First-principles data

C12H24CaCl2N6O7 (space group C2), p-type conduction; HSE06 + SOC; thermoelectric power at room temperature and a carrier density of 1e+18 cm⁻³: 725 μV K⁻¹; thermoelectric power at room temperature and a carrier density of 1e+19 cm⁻³: 526 μV K⁻¹; thermoelectric power at room temperature and a carrier density of 1e+20 cm⁻³: 326 μV K⁻¹; thermoelectric power at room temperature and a carrier density of 1e+21 cm⁻³: 115 μV K⁻¹
Mg5VO6 (space group C2/m), at 600 K; r²SCAN+U; third-order force as a percentage of the second-order force for classical thermal displacements: 18; percentage contribution of four-phonon processes to the scattering of heat-carrying phonons: 13